Simulation summary

ferroelectric LiTaO3 [R3c], Pb on Ta's site, with the pure elements as reservoirs by HSE06 (remark: a hybrid suits this metal reservoir poorly; not checked against measurements) → E_form (E_F at midgap) 8.63 eV, defect charge state q (E_F at midgap) -1 e, formation energy (charge +3, Fermi level at VBM) 6.38 eV, formation energy (charge -1, Fermi level at VBM) 11.35 eV, formation energy (charge -3, Fermi level at VBM) 19.02 eV
tetragonal InAlP2 [P-4m2], F dopant on a P site, Δμ_i = 0 for all elements, relative to the elemental phases by rev-vdW-DF2 with HSE06 band edges (remark: not checked against measurements) → E_form (E_F at midgap) -2.25 eV, defect charge state q (E_F at midgap) 0.00 e
monoclinic Al7BN8 [Cm], Au dopant on a B site, ordered alloy, chemical potentials referenced to the elemental phases by HSE06 (remark: not checked against measurements) → E_form (E_F at midgap) 4.12 eV, defect charge state q (E_F at midgap) -2 e, formation energy (charge -1, Fermi level at VBM) 6.87 eV, formation energy (charge -2, Fermi level at VBM) 9.16 eV
BiSbTe3 [P2/m], Mn on Bi's site, an ordered alloy, with the pure elements as reservoirs by r²SCAN+rVV10 with HSE06 band edges (remark: an unsure finite-size correction; not checked against measurements) → E_form (E_F at midgap) -0.56 eV, defect charge state q (E_F at midgap) -1 e
triclinic Ge4Se3S [P-1], Nb dopant on a Ge site, chemically ordered alloy, 2i position bonded to 1 sulfur and 2 selenium atoms at 2.53 Å on average, referenced to the pure elemental phases by r²SCAN+rVV10 with HSE06 band edges (remark: not checked against measurements) → E_form (E_F at midgap) -0.11 eV, defect charge state q (E_F at midgap) 0.00 e
hafnium zirconate [P-1], Zn dopant on a Hf site, ordered alloy, chemical potentials referenced to the elemental phases by HSE06 (remark: a hybrid suits this metal reservoir poorly; not checked against measurements) → E_form (E_F at midgap) 7.73 eV, defect charge state q (E_F at midgap) -2 e, formation energy (charge 0, Fermi level at VBM) 10.44 eV, formation energy (charge -2, Fermi level at VBM) 13.18 eV
zinc-blende AlP [F-43m], Br on P's site, with the pure elements as reservoirs by rev-vdW-DF2 with HSE06 band edges (remark: not checked against measurements) → E_form (E_F at midgap) 1.13 eV, defect charge state q (E_F at midgap) 2 e
α-tellurium(IV) oxide, Ca dopant on a Te site, Δμ_i = 0 for all elements, relative to the elemental phases by r²SCAN with HSE06 band edges (remark: not converged with the cell's size; not checked against measurements) → E_form (E_F at midgap) -4.62 eV, defect charge state q (E_F at midgap) -2 e
rhombohedral lead zirconate titanate 50/50 [R3m], Ni dopant on a Zr site, Δμ_i = 0 for all elements, relative to the elemental phases by r²SCAN with HSE06 band edges (remark: not checked against measurements) → E_form (E_F at midgap) 7.07 eV, defect charge state q (E_F at midgap) -2 e
C-type scandium(III) oxide, Co dopant on a Sc site, Wyckoff 8a site with 6 O neighbours, mean distance 2.12 Å, chemical potentials set to the elemental phases by rev-vdW-DF2 with HSE06 band edges (remark: not checked against measurements) → E_form (E_F at midgap) 7.21 eV, defect charge state q (E_F at midgap) 0.00 e
rhombohedral BaTiO3 [R3m], interstitial Mo, with the pure elements as reservoirs by HSE06 (remark: a lower state may be missing; an unsure finite-size correction; the guest may have taken a host atom's site; a hybrid suits this metal reservoir poorly; not checked against measurements) → E_form (E_F at midgap) 3.06 eV, defect charge state q (E_F at midgap) 6 e, formation energy (charge +6, Fermi level at VBM) -9.42 eV
rhombohedral bismuth triselenide, As dopant on a Se site, 6c Wyckoff site, 3 Bi neighbors at an average of 2.85 Å, chemical potentials referenced to the elemental phases (Δμ_i = 0) by HSE06 (remark: not checked against measurements) → E_form (E_F at midgap) 1.26 eV, defect charge state q (E_F at midgap) -1 e, formation energy (charge -1, Fermi level at VBM) 1.68 eV
monoclinic arsenic(III) selenide [C2/m], vanadium dopant on an As site, 4i Wyckoff site, 6 Se neighbours, mean distance 2.68 Å, chemical potentials set to the elemental phases by rev-vdW-DF2 with HSE06 band edges (remark: not checked against measurements) → E_form (E_F at midgap) -1.26 eV, defect charge state q (E_F at midgap) 0.00 e
galena (lead sulphide) [Fm-3m], Au in an interstitial position, Δμ_i = 0 for all elements, relative to the elemental phases by rev-vdW-DF2 with HSE06 band edges (remark: a lower state may be missing; not checked against measurements) → E_form (E_F at midgap) 1.70 eV, defect charge state q (E_F at midgap) 1 e
orthorhombic MgZnO2 [Pmc21], Zr dopant on a Mg site, ordered alloy, chemical potentials referenced to the elemental phases by r²SCAN with HSE06 band edges (remark: an unsure finite-size correction; not checked against measurements) → E_form (E_F at midgap) -2.62 eV, defect charge state q (E_F at midgap) 2 e
ferroelectric lithium metaniobate [R3c], Co dopant on a Nb site, Δμ_i = 0 for all elements, relative to the elemental phases by r²SCAN with HSE06 band edges (remark: not checked against measurements) → E_form (E_F at midgap) 8.15 eV, defect charge state q (E_F at midgap) -2 e
triclinic Ge4SeS3 [P-1], O dopant on a S site, ordered alloy phase, 2i site with 3 Ge in the first coordination shell, ⟨d⟩ = 2.43 Å, atoms exchanged with pure-element reservoirs by rev-vdW-DF2 with HSE06 band edges (remark: not checked against measurements) → E_form (E_F at midgap) -1.26 eV, defect charge state q (E_F at midgap) 0.00 e
tetragonal MgZnSe2 [P-4m2], Mo in an interstitial position, ordered alloy, chemical potentials referenced to the elemental phases by rev-vdW-DF2 with HSE06 band edges (remark: a lower state may be missing; not checked against measurements) → E_form (E_F at midgap) 3.95 eV, defect charge state q (E_F at midgap) 1 e
MgZn7Se8 [F-43m], interstitial Au, an ordered alloy, with the pure elements as reservoirs by HSE06 (remark: a lower state may be missing; not checked against measurements) → E_form (E_F at midgap) 1.99 eV, defect charge state q (E_F at midgap) 1 e, formation energy (charge +1, Fermi level at VBM) 0.74 eV, formation energy (charge 0, Fermi level at VBM) 3.21 eV
cubic MgZn3Se4 [P-43m], Si in an interstitial position, ordered alloy, chemical potentials referenced to the elemental phases by rev-vdW-DF2 with HSE06 band edges (remark: a lower state may be missing; not checked against measurements) → E_form (E_F at midgap) 3.05 eV, defect charge state q (E_F at midgap) 2 e
wurtzite InN [P63mc], Mn on In's site, with the pure elements as reservoirs by r²SCAN with HSE06 band edges (remark: an unsure finite-size correction; not checked against measurements) → E_form (E_F at midgap) -1.28 eV, defect charge state q (E_F at midgap) 2 e
Aurivillius-phase SrBi2Ta2O9 [Cmc21], Er on Ta's site, with the pure elements as reservoirs by HSE06 (remark: a hybrid suits this metal reservoir poorly; the guest's 4f shell is frozen; not checked against measurements) → E_form (E_F at midgap) 2.10 eV, defect charge state q (E_F at midgap) -2 e, formation energy (charge 0, Fermi level at VBM) 3.58 eV, formation energy (charge -2, Fermi level at VBM) 5.86 eV
cadmium(II) telluride, Mg dopant on a Cd site, Δμ_i = 0 for all elements, relative to the elemental phases by HSE06 (remark: not checked against measurements) → E_form (E_F at midgap) -0.90 eV, defect charge state q (E_F at midgap) 0.00 e, formation energy (charge 0, Fermi level at VBM) -0.90 eV
zircon-type ZrSiO4, Al in an interstitial position, Δμ_i = 0 for all elements, relative to the elemental phases by rev-vdW-DF2 with HSE06 band edges (remark: a lower state may be missing; an unsure finite-size correction; not checked against measurements) → E_form (E_F at midgap) 0.23 eV, defect charge state q (E_F at midgap) 3 e